Within PET-MAD-S 1.6 (machine-learned potential), ZnCdHg4S2Se4 (Cm) (+1.5% (100) biaxial strain) is found to have a strain energy E_s of 2.867 meV/atom and an avg. in-plane stress (+ = tension) of 1.124 GPa.